Crystal, Symmetry, Case, Method, Remark, Result
first-order saddle point along the gas-phase silylation pathway from NbCl5 + SiHCl3 to Nb(SiCl3)Cl4 + HCl, -, on the singlet potential energy surface, ωB97X-D3(BJ), -, r(Nb–Cl) for the bond being broken 2.71 angstrom; Mayer bond order of the scissile niobium–chlorine bond 0.56; r(H–Si) for the bond being broken 1.81 angstrom; Mayer bond order of the scissile hydrogen–silicon bond 0.24; d(Nb–Si) of the forming bond 2.75 angstrom; MBO of the forming Nb–Si bond 0.64
bare TiN(100), -, "bis(cyclopentadienyl)ruthenium adsorbed on a full inhibitor layer of butanal (bound by butanal → C4H7O* + ½ H2; 5.6 per nm²), 1.78 nm² cell", r²SCAN+rVV10, not checked against measurements, "adsorption energy of the intact molecule, negative when bound -0.63 eV"
amorphous HfO2 with 6.7 OH per nm², -, "reaction MoO2Cl2 → MoO2Cl* + Cl* at a full inhibitor layer of ethanol (bound by EtOH + OH* → C2H5O* + H2O; 5.9 per nm²), 1.19 nm² cell, gas at 10 Pa", transition-state theory on optB88-vdW//r²SCAN+rVV10, not checked against measurements; one patch of a glass that a learned potential made; with estimated vibrations, "common logarithm of the forward reaction rate coefficient (per second, from the adsorbed state) at 400 °C 2.3"
non-crystalline SiO2 with 4.1 surface OH per nm², -, "reaction O-H* + O-Ru(EtCp)* → (O)2Ru* + EtCpH (later ligand exchange; following O-H* + Ru(EtCp)(dmpd) → O-Ru(EtCp)* + Hdmpd; the grafted Ru is bonded to one O and one OH of the surface; dmpd = 2,4-dimethylpentadienyl), periodic surface cell, 1.45 nm²", r²SCAN+rVV10, may be largely strain; one patch of a glass that a learned potential made, new Ru-O bond length in the product 1.89 angstrom
amorphous Al2O3 bearing 7.2 fluorine atoms per square nanometer, -, "surface Al atom (bonded to 2 F and 2 O, and to C of the adsorbate; 1.0 Å below the adsorbate-free surface's top heavy atom) beside intact adsorbed InMe3, 0.90 nm⁻² coverage", HSE06 ΔSCF on r²SCAN+rVV10 geometries, "its lab check passed, but had no case like this; one small patch, and a learned potential made the glass; the surface is metastable, as it has a lower form; at best metastable, as a reacted form is lower; a bond of the surface opens", Al 2p3/2 binding energy shift relative to the substrate peak -0.18 eV
amorphous oxide of In and Ga in the atomic ratio 1:1, -, "O atom (neighbours Ga at 1.89 Å (which has 4 O), In at 2.08 Å (4 O), In at 2.18 Å (5 O); 2.12 Å from the defect) at an O vacancy (charge +2; the missing O was bonded to 2 In and 1 Ga; nearest metals In at 2.2 Å, In at 2.4 Å, Ga at 2.8 Å, Ga at 3.1 Å and Ga at 3.4 Å)", r²SCAN with half a core hole, such values missed their lab check; a learned potential made the glass; includes a lasting rearrangement of the glass, "O K-edge XANES onset shift (same atom, with defect minus without) -0.33 eV; defect-induced shift of the same atom's O K-edge absorption centroid 0.07 eV"
Si-terminated NiSi2(111) with an adlayer of NO, -, cell cross-section 1.15 nm^2, optB88-vdW//rev-vdW-DF2, not checked against measurements; the surface itself rearranges; lies above a mixture of thinner and denser layers in rev-vdW-DF2, "average E_ads at 3.5 adsorbates/nm², negative for exothermic adsorption -1.88 eV; average E_ads at 5.2 adsorbates/nm², negative for exothermic adsorption -2.10 eV"
gas-phase dissociative ionization e⁻ + SiMe(OSiH3) → SiMe⁺ + SiH3O + 2 e⁻, -, -, PBE0-D3(BJ)//ωB97X-D3(BJ), not checked against measurements, thermodynamic threshold (T = 0 K) 12.26 eV
Ru(0001) (clean surface), -, "reaction HfCl4 → HfCl3* + Cl* at a full inhibitor layer of butanal (bound by butanal → C4H7O* + ½ H2; 3.8 per nm²), less one molecule per cell,, 1.57 nm² slab cell, gas phase at 10 Pa", transition-state theory on rev-vdW-DF2//r²SCAN+rVV10, "not checked against measurements; from a constrained structure, not a true saddle; the inhibitors move aside, over an unknown barrier; with estimated vibrations", "Arrhenius activation energy for reaction from the adsorbed state (250 °C) 0.23 eV; common logarithm of the forward reaction rate coefficient (per second, from the adsorbed state) at 250 °C 10.9; log10 of the reverse rate constant in s⁻¹ at 250 °C 8.3; log10 of the site-normalized forward reaction rate in s⁻¹ at 250 °C, treating the reaction as irreversible 4.1"
gaseous IrBr2, -, name: iridium dibromide, ωB97M-V//ωB97X-D3(BJ), -, Ir 5d contribution to the hole orbital after ionisation without geometry relaxation 54 %; Ir 6s contribution to the hole orbital after ionisation without geometry relaxation 39 %; Br 4p contribution to the hole orbital after ionisation without geometry relaxation 7 %; root-mean-square orbital radius r_rms of the electron removed by vertical ionization 1.4 angstrom
β-MoB, Cmcm, "r2SCAN structure, axes c < a < b", PBEsol, -, "ballistic-limit conductance per cross-sectional area, current crossing the (001) plane 1.24 ×10¹⁵ S/m²; ballistic-limit conductance per cross-sectional area, current crossing the (100) plane 0.932 ×10¹⁵ S/m²; ballistic-limit conductance per cross-sectional area, current crossing the (010) plane 0.996 ×10¹⁵ S/m²; ballistic-limit conductance per cross-sectional area, current crossing the (110) plane 0.950 ×10¹⁵ S/m²; ballistic-limit conductance per cross-sectional area, current crossing the (101) plane 1.06 ×10¹⁵ S/m²; ballistic-limit conductance per cross-sectional area, current crossing the (011) plane 1.20 ×10¹⁵ S/m²"
rhombohedral lanthanum aluminate, -, "diffusion of interstitial sodium, path: the lowest for long-range travel, charge +1", r²SCAN, "rough, as the host's stress is far from linear; it may have changed its form; not checked against measurements", Em under [100] uniaxial stress at +1% strain (most favourable orientation) 1.012 eV
gaseous RuCl2(CO), -, name: carbonyldichlororuthenium, PBE0-D3(BJ)//ωB97X-D3(BJ), "the singlet is spin-contaminated, so the true gap may differ much", "singlet–triplet splitting ΔEST (singlet minus triplet, no ZPE) 0.26 eV"
adsorbed AlH3(N(CH3)3) on Ir(111), -, -, rev-vdW-DF2, -, "d_min(Al–Ir), adsorbate Al to surface Ir 2.39 angstrom; d_min(H–Ir), adsorbate H to surface Ir 1.64 angstrom; d_Al–N of the adsorbed species 1.98 angstrom; d_C–N of the adsorbed species 1.49 angstrom; longest Al-H bond length in the adsorbate 2.01 angstrom"
"single Zn atom on unsupported graphene with a six-carbon hole (one ring) functionalized with F, one per rim atom on all 6 rim atoms", -, -, rev-vdW-DF2 on r²SCAN+rVV10 geometries, not checked against measurements; a trap on the path costs more to leave, penetration barrier through the sheet from the landing site 3.53 eV
"beta-Si3N4 (0001) surface, 6.0 NH2/nm² + 6.0 NH/nm²", -, "reaction N-Zr(NMe2)3* + NH3 → N-Zr(NH2)(NMe2)2* + HNMe2 (co-reactant's ligand exchange; following N-H* + Zr(NMe2)4 → N-Zr(NMe2)3* + HNMe2; the grafted Zr is bonded to one NH and one NH2 of the surface), periodic surface cell, 1.50 nm²", r²SCAN+rVV10, the saddle covers only part of the step, "R(Zr-N) in the transition-state geometry, new bond 2.34 angstrom; TS bond distance H-N, shorter of the two bonds formed in the reaction 1.22 angstrom; distance between H and N at the transition state, the longer of two bonds the reaction forms 1.80 angstrom; transition-state interatomic distance of the N–H bond broken in the reaction, smaller of two values 1.05 angstrom; transition-state interatomic distance of the N–H bond broken in the reaction, larger of two values 1.44 angstrom; transition-state interatomic distance of the Zr–N bond broken in the reaction 2.31 angstrom"